Computed values

We ran WC on WMn2Si (Fm-3m) (remark: doubtful: it includes the strain energy of another functional's geometry) and found that its formation enthalpy is -0.32 eV per atom.
We ran r²SCAN on S_Br (2-fold site) in Rb2NaScBr6 (No. 87) (1/30 substitution) and found that its total magnetic moment per cell is 1 μB and its maximum site-projected spin moment is 0.619 μB.
We ran r2SCAN+D3(BJ) on Sc_Ag^0 (14-fold site) in Sc5Ag4Al (No. 123) (40-atom supercell, elemental reference states) (remark: doubtful: it includes the strain energy of another functional's geometry) and found that its defect formation enthalpy ΔHf is 1.17 eV.
In the lab, undoped CdSe (phase not stated) shows a band gap of 1.8 eV (bulk value). When Hf_Cd in B1 cadmium selenide (12.5% Hf substitution) is calculated with TASK, the calculated largest Eg near the Fermi energy is 0.726 eV and the calculated energy separation between the highest filled and lowest empty states is 0.000 eV.
We ran rev-vdW-DF2 on the (100) facet of LaRu2GeN (No. 63) (3.9 Å thick layer) and found that its calculated band-gap energy is 0.00 eV.
When a neutral Cu interstitial in GaAl2N2As (P1) (24-atom cell) is calculated with v2-sregTM, the average DOS within approximately ±0.4 eV of the Fermi level is 0.116 states/eV per atom.
When Zn_In in Ba5Pt2In (No. 69) (1/4 substitution) is calculated with GGA-PBEsol, the substitution energy E_sub is 0.83 eV.
We ran HSE06 on O_S (site 2 of 3) in La3CuSiS7 (No. 173) (1/14 substitution) and found that its calculated largest Eg near the Fermi energy is 3.028 eV and its calculated energy separation between the highest filled and lowest empty states is 3.028 eV.